Within r2SCAN, GeSe2SiZr2 (P-4m2) is found to have a Si 3p orbital occupancy per atom of 2.8, a Se 4p orbital occupancy per atom of 4.5 and an occupied Se 4p band center relative to the Fermi level of -4.21 eV.
Within r2SCAN, NbRhRuSc (F-43m) is found to have a Sc 3d orbital occupancy per atom of 1.8, an occupied Sc 3d band center relative to the Fermi level of -3.06 eV, a Nb 4d orbital occupancy per atom of 4.1, an occupied Nb 4d band center relative to the Fermi level of -3.24 eV, a Ru 4d orbital occupancy per atom of 7.4 and an occupied Ru 4d band center relative to the Fermi level of -3.02 eV.
Within r2SCAN, Cu3In2La (Cmmm) is found to have a lightness (L*) of 80, a CIE a* of 1, a b* value of 7 and a chroma (C*_ab) of 7.
As2IrSr (R-3m) was studied in r2SCAN, where its ρλ product along the least favorable axis equals 34.3 ×10⁻¹⁶ Ω m².
Cu3Po4Ta (P-43m) was studied in r²SCAN + SOC, where its VB spin splitting equals 3 meV and its SOC-induced conduction-band spin splitting equals 0.00 meV.
Within r2SCAN, BaMg3Pt2 (C2/m) is found to have an average Ba Bader charge of 1.22 e, an average Mg Bader charge of 1.45 e and an average Pt Bader charge of -2.79 e.
BrI2Li2Na (Cmc21) was studied in r²SCAN + SOC, where its VB spin splitting equals 0.00 meV and its SOC-induced conduction-band spin splitting equals 0.00 meV.
Within r2SCAN, Pt2RhZn (P4/mmm) is found to have a N(E_F) of 0.71 per eV per atom.
Within r2SCAN, CuFe3Nb2 (P63/mmc) is found to have an average atomic basin volume of niobium from Bader analysis of 15.0 Å³, an average atomic basin volume of iron from Bader analysis of 12.7 Å³ and an average atomic basin volume of copper from Bader analysis of 12.8 Å³.
Au3F9Pd (Cc) was studied in r2SCAN, where its N(E_F) equals 0.072 per eV per atom.
Within r2SCAN, V5MoSb2 (P-4m2) is found to have an average V Bader charge of 0.56 e, an average Mo Bader charge of -0.39 e and an average Sb Bader charge of -1.20 e.
Within r²SCAN+rVV10, GeP2Rb2 (Ibam) is found to have a m*_DOS (electrons) of 2.5 m0, a CB effective density of states at 300 K of 1e+20 cm^-3, a gap to the next-higher conduction band of 0.00 eV, a hole effective mass of 1.1 m0, a valence-band density-of-states effective mass of 1.3 m0 and an effective density of states in the valence band at 300 K of 3.8e+19 cm^-3.
Within r2SCAN, EuIrOsSi2 (I-4m2) is found to have a N(E_F) with SOC of 0.70 per eV per atom.
In the lab, FeMgO4Si (Pnma) shows a longitudinal speed of sound of 7.45 km/s (olivine structure, polycrystal, bulk density 3.732 g/cm3), a transverse speed of sound of 4.18 km/s (olivine structure, polycrystal, bulk density 3.732 g/cm3) and a Debye temperature of 800 K (olivine (α), 350 to 700 K, calorimetric, mean over 350-700 K, from heat capacity). FeMgO4Si (Pnma) was studied in r²SCAN+U, where its bulk-to-shear modulus ratio equals 2.31, its longitudinal sound velocity v_L equals 7.52 km/s, its transverse elastic wave velocity v_t equals 3.94 km/s, its mean sound velocity v_m equals 4.40 km/s, its Debye temperature T_D equals 595 K and its glass limit of κ_lat equals 1.8 W/mK.
BiO6Sr2Ta (C2/m) was studied in r²SCAN shifted to the HSE06 gap + SOC, where its lowest photon energy with direct absorption coefficient α_dir ≥ 1 μm⁻¹ equals 3.06 eV, its computed offset of the absorption onset above the band gap equals 0.21 eV, its lowest photon energy with direct absorption coefficient α_dir ≥ 10 μm⁻¹ equals 3.45 eV, its direct optical absorption coefficient α at λ = 589 nm equals 0.00 per μm and its ideal PCE at 0.5 μm absorber thickness (direct transitions only) equals 3.7 %.
Within r2SCAN, Au2Pd2Zn (C2/m) is found to have a NN Pd–Zn separation of 2.73 Å, a NN Au–Zn separation of 2.77 Å and a shortest Au–Au distance of 2.80 Å.